Simulation summary

compound	symmetry	functional	spectral width of the hyperbolic regime [eV]	absorptive part ε2 of the interband dielectric function averaged from 800 to 2500 nm
intermetallic CaIrAl5	P4/mmm	DFT (r2SCAN)	0.00	29
Y3AuAl2	P4/mmm	DFT (r2SCAN)	0.00	29
lanthanum tantalum nitride LaTa4N6	Cmcm	DFT (r2SCAN)	0.36	17
intermetallic LaMg2InSn	Cmcm	DFT (r2SCAN)	0.00	47
intermetallic Sr2CuIn8	P4/mmm	DFT (r2SCAN)	0.00	61
intermetallic Mg3Ag4Al2	C2/m	DFT (r2SCAN)	0.00	46
Ag2Ga13	R-3m	DFT (r2SCAN)	0.00	66
intermetallic Mg2Zn7	R-3m	DFT (r2SCAN)	0.00	71
BaAgIn2Sn	I4mm	DFT (r2SCAN)	0.41	23
intermetallic Li2Pt	P6/mmm	DFT (r2SCAN)	0.43	7.2
intermetallic ZnGaAl2	P4/mmm	DFT (r2SCAN)	0.00	37
intermetallic Li2HfAl9	P4/mmm	DFT (r2SCAN)	0.00	53
intermetallic MgHfRh2Ga2	P-3m1	DFT (r2SCAN)	0.00	30
PdCu4Zn4	I4/mmm	DFT (r2SCAN)	0.00	13
Ti2Ni9Si	P4/mmm	DFT (r2SCAN)	0.00	46
Ca6In5	Immm	DFT (r2SCAN)	0.00	38